When H2O adsorbed on a full inhibitor layer of butylphosphonic acid (bound by BuPO3H2 + OH* → PC4H10O3* + H2O; 3.4 per nm²) on amorphous SiO2 with 4.1×10¹⁴ OH/cm² (supercell area 1.45 nm², p_gas = 10 Pa) is calculated with transition-state theory on HSE06-D3(BJ)//r²SCAN+rVV10 (remark: r2SCAN+rVV10 missed its lab check on layers' densities and losses; one patch of a glass that a learned potential made; the slab has a lower form), the log10(equilibrium coverage) of the molecularly adsorbed species at 250 °C, as a fraction of sites and with reactions neglected is -4.1. We ran transition-state theory on r²SCAN+rVV10 on MoO2Cl2 adsorbed on a full inhibitor layer of benzotriazole (bound by benzotriazole → C6H4N3* + ½ H2; 5.0 per nm²), less one molecule per cell, on bare TiN(100) (1.78 nm² cell, gas at 10 Pa) (remark: not checked against measurements; it binds more strongly between the inhibitors; its electronic state is in doubt; with estimated vibrations) and found that its log10(equilibrium coverage) of the molecularly adsorbed species at 400 °C, as a fraction of sites and with reactions neglected is -10.1. When HfCl4 adsorbed on a full inhibitor layer of HCOOH (bound by HCOOH + NH2* → CHO2* + NH3; 4.3 per nm²) on amorphous Si3N4 with 4.3 NH2 and 4.3 NH per nm² (1.16 nm² cell, gas at 10 Pa) is calculated with transition-state theory on r²SCAN+rVV10 (remark: not checked against measurements; one patch of a glass that a learned potential made; the slab has a lower form; with estimated vibrations), the log10(equilibrium coverage) of the molecularly adsorbed species at 250 °C, as a fraction of sites and with reactions neglected is 0.0. We ran transition-state theory on r²SCAN+rVV10 on MoCl5 adsorbed on a full inhibitor layer of imidazole (bound by imidazole → C3H3N2* + ½ H2; 5.9 per nm²), less one molecule per cell, on clean molybdenum (110) surface (supercell area 1.54 nm², p_gas = 10 Pa) (remark: not checked against measurements; each molecule is taken to wait as the bound ion; the adsorbed precursor is ionized, so this holds only at about one per cell; with estimated vibrations) and found that its log10(equilibrium coverage) of the molecularly adsorbed species at 400 °C, as a fraction of sites and with reactions neglected is 0.0.